Simulation summary

compound, symmetry, case, functional, remark, result
F⁻ + COF2⁺ ion-pair channel of gas-phase CF3O under electron impact, -, parent molecule: trifluoromethoxy radical, ωB97M-V//ωB97X-D3(BJ), not checked against measurements, 0 K thermochemical threshold energy 10.56 eV
"amorphous multicomponent oxide with In, Ga and Zn cations in a mole ratio of 10:1:1", -, "Zn atom (bonded to 5 O; 2.16 Å from the defect) at an O vacancy (charge +2; the missing O was bonded to 2 In and 1 Zn; nearest metals In at 2.1 Å, Zn at 2.2 Å, In at 2.6 Å, In at 3.3 Å and In at 3.4 Å)", r2SCAN meta-GGA, "not checked against measurements; a learned potential made the glass; without the cell's charged background, about 0.2 eV higher per unit of positive charge; with the core hole its sign may differ", "initial-state Zn 1s core-level binding energy shift relative to the Zn average in the defect-free film 0.20 eV; Zn 1s binding energy shift in the initial-state approximation, relative to the same atom without the defect 0.60 eV"
gaseous Ta(allyl)Cl4⁺, -, "doublet, rearranged, cation of: (allyl)tetrachlorotantalum", ωB97X-D3(BJ), -, closest Ta-C distance 2.570 Å; closest Ta-Cl distance 2.228 Å
the reaction Ru(C2H5)Cp(CO)2* → Ru(C2H4)Cp(CO)2* + H* on Ru(0001) precovered with 7.5 H per nm², -, 1.59 nm² cell, RPBE//rev-vdW-DF2, -, "activation energy from the adsorbed reactant 0.96 eV; transition-state energy relative to the gas-phase reactant 0.92 eV; ΔΔE_TS (covered − clean, each vs. gas phase) 0.28 eV"
amorphous SiO2 with 4.1 OH per nm², -, "reaction O-H* + Hf(NEtMe)4 → O-Hf(NEtMe)3* + HNEtMe (with further changes of bonds; Hf(NEtMe)4 = tetrakis(ethylmethylamido)hafnium), 1.45 nm² cell", HSE06-D3(BJ)//r2SCAN+rVV10, not checked against measurements; one patch of a glass that a learned potential made; other bonds change too; the slab has a lower form, "reaction energy with the products still adsorbed, referenced to the separated reactants -3.51 eV; net reaction energy with reactants and products at infinite separation -2.17 eV; energy required to desorb the gaseous product 1.35 eV"
coherent rutile TiO2/SiO2 multilayer with periodic (110) stacking, -, "1 and 1 cation planes in turn, stress-free, space group Pmm2, the ideal rutile cell's axes a ≤ b, single domain at 0 K and fixed strain", DFT-LDA, "the same calculation in r2SCAN+rVV10 missed its lab check; the cell is polar, so this may be a frozen ferroelectric's response; undoped rutile TiO2 comes out much too soft", mean static dielectric constant ε0 33.5; cross-plane static dielectric constant κ 24.4; εa(0) 29.2; b-axis static k value 29.2; c-axis static dielectric constant 42.1
gaseous ZrOBr2⁺, -, "doublet, cation of: dibromooxozirconium", ωB97X-D3(BJ), -, Hirshfeld atomic charge of Zr 1.09 e; Hirshfeld atomic charge of O -0.34 e; Hirshfeld charge q(Br) per atom 0.13 e; integrated spin density on the Zr atom (Hirshfeld partitioning) 0.00; integrated spin density on the O atom (Hirshfeld partitioning) 0.00; Hirshfeld spin density on each bromine atom 0.50
gas-phase dissociation SnMe(OH)⁻ → SnMe⁻ + OH, -, -, ωB97M-V//ωB97X-D3(BJ), not checked against measurements, energy of dissociation at 0 K 3.68 eV
bixbyite In2O3, -, "P_{O} defect, net magnetization 1 μB (q = +2), 0 μB (q = +1)", DD-r2SCAN, "it has rearranged away from the named sites; one charge is never the lowest (negative U); the host also self-traps holes; from an extrapolated curve; such barriers missed their lab check, and real ones can be far lower", "classical hole-capture energy barrier from the crossing of the configuration-coordinate curves, initial charge +1 0.55 eV"
reaction Cu(dmap)2* → Cu(dmap)* + dmap* on Al-terminated θ-CuAl2(001) precovered with 3.8 CH3 per nm², -, "1.83 nm² cell, dmap: 1-dimethylamino-2-propoxide", optB88-vdW//rev-vdW-DF2, "the same calculation in rev-vdW-DF2 missed its lab check on clean surfaces' barriers; the saddle has no imaginary mode on a rigid slab; the surface itself rearranges; the layer rearranges into a higher form than its reference, and a lower one may exist; the search may have missed a lower arrangement of the layer; it binds differently on the clean surface", "ΔΔE_TS (covered − clean, each vs. gas phase) -0.09 eV"
PtAl, "P2_13, cubic", "freestanding [100]-oriented nanowire, 0.48 nm in diameter,, 6 atoms per unit cell, composition Al3Pt3, T = 300 K, transport along the wire axis", RPBE on rescaled r2SCAN geometries, not checked against measurements; partly reconstructed from the ideal cut, "ballistic conductance Gb 3.00 G₀; ballistic conductance per unit cross-sectional area 1.27 ×10¹⁵ S/m²; Sharvin conductance per unit area relative to the bulk value 5.47; relative conductivity σ/σ_bulk (constant-τ approximation, same τ for both) 9.43"
Al0.25Ga0.75As coherently strained to GaAs(001), -, interface-1, r2SCAN meta-GGA, the alloy is an ordered stand-in; the same calculation in HSE06 missed its lab check, valence band offset (VBM of GaAs less that of Al0.25Ga0.75As) 0.14 eV
C15 CuBe2, -, r2SCAN-relaxed structure, LAK + Boltzmann transport with a constant mean free path, the same calculation in r2SCAN missed its lab check; the mean Hall coefficient's sign depends on the scattering that is assumed, low-field Hall coefficient R0 at T = 295 K 0.357 ×10⁻¹⁰ m³/C
reaction Rh(C2H4)2Cp(g) + AlI3(g) + 1/2 H2(g) → RhAl(s) + CpH(g) + 2 C2H4(g) + 3/2 I2(g), -, -, optB88-vdW//rev-vdW-DF2, "this method missed its lab check, putting depositions too far uphill", ΔE_rxn (electronic) 0.98 eV; reaction Gibbs energy at 200 °C with all gaseous species at partial pressures of 1 bar -0.43 eV; reaction Gibbs energy at 300 °C with all gaseous species at partial pressures of 1 bar -0.71 eV; reaction Gibbs energy at 400 °C with all gaseous species at partial pressures of 1 bar -0.99 eV
W(CH3NCH2)(N(CH3)2)/W(110), -, -, optB88-vdW//rev-vdW-DF2, the same calculation in rev-vdW-DF2 missed its lab check, "formation energy taking W(s), CH4(g), NH3(g) and H2(g) as the reference states 1.46 eV"
"hydroxylated monoclinic HfO2(-111), with 2.3 terminal OH and 2.3 bridging OH per nm²", -, "surface Hf atom (bonded to 6 O, and to I of the adsorbate; 1.6 Å below the adsorbate-free surface's top heavy atom) beside intact adsorbed EtI, coverage 0.76 per nm²", r2SCAN on r2SCAN+rVV10 geometries, -, "ground-state partial charge on Hf from Bader analysis 2.63 e; final-state partial charge on Hf from Bader analysis, including the charge of the core hole 2.73 e"